With TPSSh, we obtain for MgBe3Cd2Se6 (P1) (remark: doubtful: it includes the strain energy of another functional's geometry) an enthalpy of mixing ΔH_mix from the Cc end members Be₂CdSe₃ and Mg₂CdSe₃ of 21.55 meV/atom.